Computed values

Nb3Pb/4H-SiC(0001) was studied in r²SCAN with HSE06 band edges (remark: this method failed its lab check), where its n-type Schottky barrier equals 0.86 eV and its p-type Schottky barrier equals 2.28 eV.

NiSi2/AlGaN2(000-1) was studied in r²SCAN with HSE06 band edges (remark: this method failed its lab check), where its n-type Schottky barrier equals 1.03 eV and its p-type Schottky barrier equals 3.15 eV.

Pnnm PtO2(010) on I41/amd HfSiO4(101) was studied in r²SCAN+rVV10 with HSE06 band edges, where its Ev(film) - Ev(substrate) equals 1.79 eV and its Ec(film) - Ec(substrate) equals -3.39 eV.

Within r²SCAN+rVV10 with HSE06 band edges, a Pnma Bi2S3(100)/Cc Cu2GeSe3(010) junction is found to have an Ev(film) - Ev(substrate) of -0.92 eV.

Fddd TiSi2(001) on R-3m KDyS2(0001) was studied in r²SCAN+rVV10 (remark: this method failed a lab check: work of separation), where its separation work equals 0.27 J/m².

I4/mcm FeSn2(110) on P63/mmc Nb2AlC(0001) was studied in r²SCAN+rVV10, where its separation work equals 3.58 J/m², its closest atomic contact across the interface equals 2.74 angstrom and its contact potential difference Φ(film) − Φ(substrate) equals -0.36 eV.

Within r²SCAN+rVV10 with HSE06 band edges, a P6_3/mmc K3Sb(10-11)/R-3m CuCrO2(1-102) junction is found to have an Ev(film) - Ev(substrate) of 1.14 eV and an Ec(film) - Ec(substrate) of -1.25 eV.

a P6_3/mmc BN(0001)/Fm-3m Pd(111) junction was studied in r²SCAN+rVV10 (remark: an idealized interface; this method failed its lab check), where its inverse interface capacitance 1/Ci (ions frozen) equals -2.4 m²/F and its clamped-ion EOT penalty equals -0.8 angstrom.

Within r²SCAN+rVV10, C2/c SrGa4O7(100) on Fdd2 PtF4(010) is found to have a separation work of 1.63 J/m², a closest atomic contact across the interface of 1.98 angstrom and an interface dipole Δ of -7.36 eV.

Within DFT (r2SCAN), Sc-for-Ni substitution at the NiSi/Si interface, NiSi(001) ∥ Si(001) (1.12 x 10^14 cm^-2) (remark: another sort of site lies lower; a nearly equal site gives another shift; an idealized interface; this method failed its lab check) is found to have a change in the conduction-band Schottky barrier with dopant segregation (doped − undoped) of -0.24 eV.

In0.625Al0.375P/AlAs on GaAs(001) was studied in HSE06+SOC, where its Ec(second layer) - Ec(first layer) equals -0.120 eV, its Ev(first layer) - Ev(second layer) equals -0.094 eV, its calculated band gap of the first layer equals 2.185 eV and its calculated band gap of the second layer equals 1.971 eV.

Within r²SCAN+rVV10, Fm-3m NdN(100) on R-3m B6O(01-12) is found to have a separation work of 2.29 J/m², a closest atomic contact across the interface of 1.55 angstrom and an interface dipole Δ of -2.15 eV.